First-principles data

Ba2IrAuGe [P4/nmm], (110) surface, 4.3 Å film by PBEsol → E_surf 0.7 J m⁻²
Au₃CuGa₂ (010) [#59], 10.7 Å thick by r2SCAN → E_surf 0.8 J m⁻²
HfMoZr (100) [#107], 6.7 Å thick by PBEsol (remark: doubtful: the cells may differ in a second way, such as a distortion that only some of them made, so their differences needn't come from the stated change) → E_surf 2.2 J m⁻²
Fe₄Mo (101) [#139], 8.4 Å thick by r2SCAN (remark: doubtful) → E_surf 2.6 J m⁻²
RhSn₄ (001) [#142], 11.6 Å thick by r2SCAN → E_surf 0.6 J m⁻²
LiAlSe2 [Pna21], (010) surface, 12.4 Å film by PBEsol → E_surf 0.5 J m⁻²
LiLuSTe (112̄0) [#156], 6.1 Å thick by PET-OMAD-S+D3(BJ) (machine-learned potential) → E_surf 0.9 J m⁻²
FeB [Cmcm], (100) surface, 8.5 Å film by r2SCAN (remark: doubtful: it includes the strain energy of another functional's geometry) → E_surf 3.1 J m⁻²